DFT results

1. In3AlAs4 [P-43m], Au on In's site, an ordered alloy: DD-RSH-CAM zero phonon line (hole capture at charge -1) 0.58 eV, relaxation energy (hole capture at charge -1) 0.10 eV, emission peak if radiative (hole capture at charge -1) 0.48 eV, emission width at 300 K (hole capture at charge -1) 0.17 eV
2. c-BP, B-site Gd: DD-RSH-CAM (remark: not converged with the cell's size) zero phonon line (electron capture at charge +1) 1.56 eV, relaxation energy (electron capture at charge +1) 0.13 eV, mean phonon energy (electron capture at charge +1) 51 meV, lower bound on the Huang Rhys factor (electron capture at charge +1) 2.6, classical barrier to nonradiative capture (electron capture at charge +1) 3.91 eV, emission peak if radiative (electron capture at charge +1) 1.43 eV
3. GaAl₇N₈ [#8], N-site Br, chemically ordered alloy, 4b position with a first shell of 3 Al and 1 Ga at a mean radius of 1.90 Å: hybrid DFT (HSE06) zero phonon line (hole capture at charge +1) 4.27 eV, relaxation energy (hole capture at charge +1) 1.17 eV, mean phonon energy (hole capture at charge +1) 73 meV, lower bound on the Huang Rhys factor (hole capture at charge +1) 15.9, classical barrier to nonradiative capture (hole capture at charge +1) 2.06 eV, emission peak if radiative (hole capture at charge +1) 3.10 eV
4. cubic BAs, Ar interstitial: hybrid DFT (HSE06) (remark: the carriers may be the host's own; a lower state may be missing; not converged with the cell's size; this method missed its lab check on levels) zero phonon line (electron capture at charge +1) 1.15 eV
5. MgZnSe₂ [#115], K interstitial, alloy with an ordered atomic arrangement: hybrid DFT (HSE06) (remark: the carriers may be the host's own; a lower state may be missing; this method missed its lab check on levels) zero phonon line (hole capture at charge 0) 2.67 eV, relaxation energy (hole capture at charge 0) 0.62 eV, emission peak if radiative (hole capture at charge 0) 2.05 eV, emission width at 300 K (hole capture at charge 0) 0.43 eV
6. Mg₃CdTe₄ [#215], Cd-site Fe, alloy with an ordered atomic arrangement: DD-RSH-CAM (remark: this method missed its lab check on levels) zero phonon line (electron capture at charge +1) 3.12 eV, relaxation energy (electron capture at charge +1) 0.28 eV, mean phonon energy (electron capture at charge +1) 28 meV, lower bound on the Huang Rhys factor (electron capture at charge +1) 10.1, classical barrier to nonradiative capture (electron capture at charge +1) 7.12 eV, emission peak if radiative (electron capture at charge +1) 2.84 eV
7. Al₇BN₈ [#8], Si interstitial, alloy with an ordered atomic arrangement: r²SCAN with HSE06 band edges (remark: a lower state may be missing; the guest may have taken a host atom's site; an unsure finite-size correction) zero phonon line (electron capture at charge +4) 2.56 eV, relaxation energy (electron capture at charge +4) 0.94 eV, mean phonon energy (electron capture at charge +4) 82 meV, lower bound on the Huang Rhys factor (electron capture at charge +4) 11.5, classical barrier to nonradiative capture (electron capture at charge +4) 0.70 eV, emission width at 300 K (electron capture at charge +4) 0.68 eV
8. wurtzite BeO, Be-site Re: r²SCAN with HSE06 band edges zero phonon line (hole capture at charge 0) 5.36 eV, relaxation energy (hole capture at charge 0) 1.20 eV, mean phonon energy (hole capture at charge 0) 98 meV, lower bound on the Huang Rhys factor (hole capture at charge 0) 12.2, classical barrier to nonradiative capture (hole capture at charge 0) 3.59 eV, emission width at 300 K (hole capture at charge 0) 0.83 eV
9. 4H-SiC [#186], C-site vanadium, lattice site of multiplicity 2 and Wyckoff letter a, bonded to 4 Si, bond lengths averaging 1.89 Å: hybrid DFT (HSE06) (remark: this method missed its lab check on levels) zero phonon line (hole capture at charge 0) 1.81 eV, relaxation energy (hole capture at charge 0) 0.31 eV, mean phonon energy (hole capture at charge 0) 81 meV, lower bound on the Huang Rhys factor (hole capture at charge 0) 3.8, classical barrier to nonradiative capture (hole capture at charge 0) 1.84 eV, emission peak if radiative (hole capture at charge 0) 1.51 eV
10. luzonite Ga3AlAs4 [P-43m], Fe on Ga's site, an ordered alloy: r²SCAN with HSE06 band edges (remark: this method missed its lab check on levels) zero phonon line (electron capture at charge 0) 0.89 eV, relaxation energy (electron capture at charge 0) 0.09 eV, emission width at 300 K (electron capture at charge 0) 0.16 eV
11. ferroelectric LiTaO3 [R3c], interstitial Fe: DD-RSH-CAM (remark: a lower state may be missing; the guest may have taken a host atom's site; this method missed its lab check on levels) zero phonon line (hole capture at charge +2) 4.24 eV, relaxation energy (hole capture at charge +2) 1.22 eV, mean phonon energy (hole capture at charge +2) 71 meV, lower bound on the Huang Rhys factor (hole capture at charge +2) 17.1, classical barrier to nonradiative capture (hole capture at charge +2) 1.87 eV, emission peak if radiative (hole capture at charge +2) 3.02 eV
12. tetragonal MgF₂, Mg-site C: DD-RSH-CAM zero phonon line (hole capture at charge +1) 8.04 eV, relaxation energy (hole capture at charge +1) 5.85 eV, mean phonon energy (hole capture at charge +1) 60 meV, lower bound on the Huang Rhys factor (hole capture at charge +1) 97.4, classical barrier to nonradiative capture (hole capture at charge +1) 0.20 eV, emission peak if radiative (hole capture at charge +1) 2.18 eV
13. cubic AlP, Al-site Ba: hybrid DFT (HSE06) (remark: not checked against measurements) zero phonon line (hole capture at charge -1) 1.29 eV, relaxation energy (hole capture at charge -1) 0.31 eV, mean phonon energy (hole capture at charge -1) 33 meV, lower bound on the Huang Rhys factor (hole capture at charge -1) 9.2, classical barrier to nonradiative capture (hole capture at charge -1) 0.79 eV, emission peak if radiative (hole capture at charge -1) 0.99 eV
14. rhombohedral YOF, O-site N: DD-RSH-CAM (remark: this method missed its lab check on levels) zero phonon line (electron capture at charge 0) 4.63 eV, relaxation energy (electron capture at charge 0) 1.38 eV, mean phonon energy (electron capture at charge 0) 50 meV, lower bound on the Huang Rhys factor (electron capture at charge 0) 27.7, classical barrier to nonradiative capture (electron capture at charge 0) 1.91 eV, emission peak if radiative (electron capture at charge 0) 3.25 eV
15. HfZrO₄ [#65], Hf-site Ce: DD-RSH-CAM (remark: not checked against measurements) zero phonon line (hole capture at charge -1) 4.16 eV, relaxation energy (hole capture at charge -1) 1.30 eV, mean phonon energy (hole capture at charge -1) 80 meV, lower bound on the Huang Rhys factor (hole capture at charge -1) 16.3, classical barrier to nonradiative capture (hole capture at charge -1) 1.58 eV, emission peak if radiative (hole capture at charge -1) 2.86 eV
16. Ge₄Se₃S [#2], Se-site Sn, ordered-alloy cell, site 2i, Ge coordination number 3, mean interatomic distance to these Ge atoms 2.57 Å: hybrid DFT (HSE06) (remark: a charge may not be stable; a lower state may be missing) zero phonon line (hole capture at charge -1) 0.82 eV, relaxation energy (hole capture at charge -1) 0.20 eV, mean phonon energy (hole capture at charge -1) 17 meV, lower bound on the Huang Rhys factor (hole capture at charge -1) 12.2, classical barrier to nonradiative capture (hole capture at charge -1) 0.47 eV, emission peak if radiative (hole capture at charge -1) 0.62 eV
17. ferroelectric SrBi₂Ta₂O₉, Ag interstitial: r²SCAN with HSE06 band edges (remark: a lower state may be missing; a charge may not be stable) zero phonon line (electron capture at charge +2) 2.55 eV, relaxation energy (electron capture at charge +2) 1.15 eV, mean phonon energy (electron capture at charge +2) 51 meV, classical barrier to nonradiative capture (electron capture at charge +2) 0.42 eV, emission width at 300 K (electron capture at charge +2) 0.66 eV
18. zinc-blende GaP [F-43m], Ca on Ga's site: hybrid DFT (HSE06) (remark: a charge may not be stable; not checked against measurements) zero phonon line (electron capture at charge 0) 1.91 eV, relaxation energy (electron capture at charge 0) 0.34 eV, mean phonon energy (electron capture at charge 0) 25 meV, lower bound on the Huang Rhys factor (electron capture at charge 0) 13.6, classical barrier to nonradiative capture (electron capture at charge 0) 1.84 eV, emission peak if radiative (electron capture at charge 0) 1.58 eV
19. rutile SnO₂ [#136], O-site Si: r²SCAN with HSE06 band edges (remark: an unsure finite-size correction; a charge may not be stable) zero phonon line (electron capture at charge +5) 1.63 eV, relaxation energy (electron capture at charge +5) 0.57 eV, mean phonon energy (electron capture at charge +5) 32 meV, lower bound on the Huang Rhys factor (electron capture at charge +5) 17.6, classical barrier to nonradiative capture (electron capture at charge +5) 0.50 eV, emission width at 300 K (electron capture at charge +5) 0.43 eV
20. α-quartz GeO2 [P3121], Li on Ge's site: hybrid DFT (HSE06) (remark: a charge may not be stable) zero phonon line (electron capture at charge 0) 2.95 eV, relaxation energy (electron capture at charge 0) 1.29 eV, mean phonon energy (electron capture at charge 0) 71 meV, lower bound on the Huang Rhys factor (electron capture at charge 0) 18.1, classical barrier to nonradiative capture (electron capture at charge 0) 0.53 eV, emission peak if radiative (electron capture at charge 0) 1.66 eV
21. MgZn3Se4 [P-43m], Cr on Mg's site, an ordered alloy: hybrid DFT (HSE06) (remark: this method missed its lab check on levels) zero phonon line (electron capture at charge +1) 2.03 eV, relaxation energy (electron capture at charge +1) 0.39 eV, mean phonon energy (electron capture at charge +1) 24 meV, lower bound on the Huang Rhys factor (electron capture at charge +1) 16.3, classical barrier to nonradiative capture (electron capture at charge +1) 1.72 eV, emission peak if radiative (electron capture at charge +1) 1.64 eV
22. GaAl₃P₄ [#215], P-site Sn, alloy with an ordered atomic arrangement: DD-RSH-CAM (remark: this method missed its lab check on levels) zero phonon line (electron capture at charge 0) 1.29 eV, relaxation energy (electron capture at charge 0) 0.31 eV, mean phonon energy (electron capture at charge 0) 39 meV, lower bound on the Huang Rhys factor (electron capture at charge 0) 8.0, classical barrier to nonradiative capture (electron capture at charge 0) 0.76 eV, emission peak if radiative (electron capture at charge 0) 0.97 eV
23. Ga₃AlP₄ [#215], W interstitial, alloy with an ordered atomic arrangement: r²SCAN with HSE06 band edges (remark: a lower state may be missing) zero phonon line (electron capture at charge +1) 1.18 eV, relaxation energy (electron capture at charge +1) 0.14 eV, mean phonon energy (electron capture at charge +1) 33 meV, lower bound on the Huang Rhys factor (electron capture at charge +1) 4.1, classical barrier to nonradiative capture (electron capture at charge +1) 2.01 eV, emission width at 300 K (electron capture at charge +1) 0.21 eV
24. Si₂CN₄ [#41], C-site Au: DD-RSH-CAM zero phonon line (hole capture at charge -2) 4.21 eV, relaxation energy (hole capture at charge -2) 1.09 eV, mean phonon energy (hole capture at charge -2) 84 meV, classical barrier to nonradiative capture (hole capture at charge -2) 2.23 eV, emission peak if radiative (hole capture at charge -2) 3.12 eV, emission width at 300 K (hole capture at charge -2) 0.74 eV